We ran HSE06 on r2SCAN geometries on an O atom (of a hydroxyl; neighbours Ga at 1.98 Å (which has 5 O), In at 2.16 Å (6 O), In at 2.51 Å (7 O); H at 1.002 Å; 1.0 Å from the defect) at interstitial H (charge +1; as a hydroxyl; nearest metals Ga at 2.3 Å, Ga at 2.4 Å, In at 2.5 Å, Ga at 3.0 Å and In at 3.0 Å) in indium gallium oxide (amorphous, 1 In per 2 Ga) (remark: such values missed their lab check; a learned potential made the glass; the sign means little, as η is near 1) and found that its quadrupole coupling C_Q of ¹⁷O is 4.39 MHz and its field-gradient asymmetry η is 0.83.
When an O atom (bonded to 4 In; 3.77 Å from the defect) (the higher in coupling of 2 such) at an O vacancy with one H 4.3 Å away (charge -1; as H on metal; the missing O was bonded to 2 In and 1 Ga; the metals nearest to the vacant site are In at 1.8 Å, In at 2.0 Å, In at 2.2 Å, In at 2.3 Å and In at 3.8 Å) in indium gallium oxide (amorphous, 2 In per 1 Ga) is calculated with LAK on r2SCAN geometries (remark: such values missed their lab check; a learned potential made the glass; it may ionize in a larger cell; metals trap two of the electrons, and in HSE06 such forms are almost never as stable as charge +1), the quadrupole coupling C_Q of ¹⁷O is 1.50 MHz.
We ran r2SCAN on an O atom (neighbours Ga at 1.85 Å (which has 4 O), Ga at 1.90 Å (5 O), In at 2.10 Å (6 O); 2.37 Å from the defect) at an O vacancy (charge +2; the missing O was bonded to 1 In and 2 Ga; nearest metals In at 2.3 Å, Ga at 2.5 Å, Ga at 2.9 Å, Ga at 3.1 Å and Ga at 3.3 Å) in indium gallium oxide (amorphous, 1 In per 5 Ga) (remark: such values missed their lab check; a learned potential made the glass; includes a lasting rearrangement of the glass) and found that its quadrupole coupling C_Q of ¹⁷O is 5.32 MHz and its field-gradient asymmetry η is 0.80.
When an O atom (bonded to 2 In and 2 Zn; 2.78 Å from the defect) at an O vacancy holding two H (charge 0; as two H on metals; the missing O was bonded to 4 In; nearest metals In at 2.2 Å, In at 2.3 Å, In at 2.4 Å, In at 2.8 Å and Zn at 3.0 Å) in amorphous In-Ga-Zn-O (In:Ga:Zn = 2:1:3) is calculated with LAK on r2SCAN geometries (remark: such values missed their lab check; a learned potential made the glass), the quadrupole coupling C_Q of ¹⁷O is -2.55 MHz.
When an O atom (bonded to 1 In, 1 Ga and 1 Zn; 3.14 Å from the defect) at an O vacancy holding one H (charge +1; as H on metal; the missing O was bonded to 1 In, 1 Ga and 2 Zn; nearest metals Zn at 1.9 Å, Zn at 2.0 Å, Ga at 2.4 Å, In at 2.4 Å and Zn at 2.9 Å) in amorphous In-Ga-Zn-O (In:Ga:Zn = 1:3:6) is calculated with r2SCAN (remark: such values missed their lab check; a learned potential made the glass), the quadrupole coupling C_Q of ¹⁷O is 3.39 MHz and the field-gradient asymmetry η is 0.09.
We ran LAK on r2SCAN geometries on an O atom (bonded to 1 In and 3 Zn; 3.11 Å from the defect) at an O vacancy holding one H (charge +1; as H on metal; the missing O was bonded to 3 Zn; nearest metals Zn at 1.7 Å, Zn at 1.8 Å, Zn at 2.7 Å, Zn at 2.9 Å and Zn at 3.2 Å) in indium zinc oxide (amorphous, 1 In per 2 Zn) (remark: such values missed their lab check; a learned potential made the glass) and found that its quadrupole coupling C_Q of ¹⁷O is 1.16 MHz.
We ran LAK on r2SCAN geometries on an O atom (bonded to 3 Ga; 2.38 Å from the defect) at an O vacancy (charge 0; the missing O was bonded to 3 Ga and 1 Zn; nearest metals Ga at 1.4 Å, Ga at 1.8 Å, Ga at 2.4 Å, Zn at 2.5 Å and Ga at 3.7 Å) in amorphous In-Ga-Zn oxide (In:Ga:Zn = 1:4:1) (remark: such values missed their lab check; a learned potential made the glass) and found that its quadrupole coupling C_Q of ¹⁷O is -5.69 MHz.
When an O atom (bonded to 4 In; 3.41 Å from the defect) at an O vacancy holding two H (charge 0; as two H on metals; the missing O was bonded to 4 In; nearest metals In at 1.9 Å, In at 2.1 Å, In at 2.4 Å, In at 2.6 Å and In at 3.4 Å) in indium zinc oxide (amorphous, 2 In per 1 Zn) is calculated with HSE06 on r2SCAN geometries (remark: such values missed their lab check; a learned potential made the glass), the quadrupole coupling C_Q of ¹⁷O is -2.19 MHz.